First-principles data

alpha-quartz SiO2 (P3221), Ga on Si's site next to S on O's site, charge +2, spin 1/2, about C1 symmetry, nucleus: O with 2 Si at 1.60 to 1.64 Å, 2.99 Å from the atom with the most spin
functional: r2SCAN on HSE06 geometries
remark: in a test radical the isotropic part was over 25% off the all-electron value
isotropic hyperfine interaction with the oxygen-17 nucleus: -11.5 MHz
anisotropic part b of the ¹⁷O hyperfine interaction (A∥ = a_iso + 2b): -2.38 MHz

ferroelectric orthorhombic hafnium oxide, defect pair of a silicon dopant on a hafnium site and a scandium dopant on a hafnium site (Si_Hf–Sc_Hf), charge -2, spin 1/2, about C1 symmetry, nucleus: O with 3 Hf at 2.08 to 2.14 Å, 2.65 Å from the atom with the most spin
functional: r2SCAN on HSE06 geometries
remark: the electron may be partly the host's own; in a test radical the isotropic part was over 25% off the all-electron value
isotropic hyperfine interaction with the oxygen-17 nucleus: -48.8 MHz
anisotropic part b of the ¹⁷O hyperfine interaction (A∥ = a_iso + 2b): -4.57 MHz

alpha-alumina (R-3c), defect pair of a lanthanum dopant on an aluminum site and a hafnium dopant on an aluminum site (La_Al–Hf_Al), charge 0, spin 1/2, about C3 symmetry, nucleus: O with 2 Al at 1.83 to 1.84 Å, 1 Hf at 2.11 Å and 1 La at 2.48 Å, 2.11 Å from the atom with the most spin, mean of 3 alike
functional: PBEsol on HSE06 geometries
isotropic hyperfine interaction with the oxygen-17 nucleus: -0.46 MHz
anisotropic part b of the ¹⁷O hyperfine interaction (A∥ = a_iso + 2b): -3.24 MHz
quadrupolar coupling constant χ of oxygen-17: -3.32 MHz
integrated spin magnetization in the atom's Voronoi volume: 0.049 electrons

monoclinic ZrO2 (P21/c), Sc on Zr's site, charge +1, spin 1, about C1 symmetry, nucleus: O with 1 Sc at 2.16 Å and 2 Zr at 2.19 to 2.26 Å, with the most spin
functional: DFT-HSE06
remark: a lower, rearranged state exists
isotropic hyperfine interaction with the oxygen-17 nucleus: -22.1 MHz
anisotropic part b of the ¹⁷O hyperfine interaction (A∥ = a_iso + 2b): -61.8 MHz
quadrupolar coupling constant χ of oxygen-17: -14.8 MHz
electric field gradient asymmetry parameter: 0.10
integrated spin magnetization in the atom's Voronoi volume: 0.840 electrons
atomic s spin population ρs (PAW sphere): 0.012 electrons